Task: estimate the LAK on r2SCAN geometries result for InAlP2 (P-4m2) with 1.56% O substitution for P (3.4×10²⁰ cm⁻³) (ordered alloy, periodic array of neutral dopants, at the undoped r2SCAN lattice, no spin-orbit coupling) (remark: not checked against measurements).
Answer: calculated Ē_IB,maj − E_VBM of the lowest in-gap impurity band 0.51 eV, calculated minimum energy of the lowest spin-majority impurity band in the band gap, measured from the valence band maximum 0.34 eV, calculated majority-spin lowest impurity band in the gap, top above the valence band maximum 0.57 eV, electron occupancy of the lowest spin-up (majority) impurity band in the gap 100 %, fraction on O of the lowest majority-spin impurity band in the gap 12 % and localisation on the atoms neighbouring O of the lowest majority-spin in-gap impurity band 41 %

Q: What does HSE06 on r2SCAN geometries give for orthorhombic Pmc2₁ MgZnO2 with Sb at 2.6×10²¹ cm⁻³ on 12.5% of Mg sites (ordered alloy, periodic array of neutral dopants, at the undoped r2SCAN lattice, site symmetry m, no spin-orbit coupling) (remark: not checked against measurements; the host is distorted throughout the cell; another form is close in energy, and other methods may prefer it)?
A: The calculated Ē_IB,maj − E_VBM of the lowest in-gap impurity band is 0.77 eV, the calculated minimum energy of the lowest spin-majority impurity band in the band gap, measured from the valence band maximum is 0.49 eV, the calculated majority-spin lowest impurity band in the gap, top above the valence band maximum is 0.84 eV, the electron occupancy of the lowest spin-up (majority) impurity band in the gap is 100 %, the fraction on Sb of the lowest majority-spin impurity band in the gap is 24 % and the localisation on the atoms neighbouring Sb of the lowest majority-spin in-gap impurity band is 58 %.

Q: What does LAK on r2SCAN geometries give for carbon-doped InAlP2 (P-4m2) containing 6.8×10²⁰ cm⁻³ of substitutional C_In (6.25% of that sublattice) (ordered alloy, periodic array of neutral dopants, at the undoped r2SCAN lattice, site symmetry m, no spin-orbit coupling) (remark: not checked against measurements; another form is close in energy, and other methods may prefer it)?
A: The calculated Ē_IB,maj − E_VBM of the lowest in-gap impurity band is 0.44 eV, the calculated minimum energy of the lowest spin-majority impurity band in the band gap, measured from the valence band maximum is 0.35 eV, the calculated majority-spin lowest impurity band in the gap, top above the valence band maximum is 0.48 eV, the electron occupancy of the lowest spin-up (majority) impurity band in the gap is 100 %, the fraction on C of the lowest majority-spin impurity band in the gap is 31 % and the localisation on the atoms neighbouring C of the lowest majority-spin in-gap impurity band is 32 %.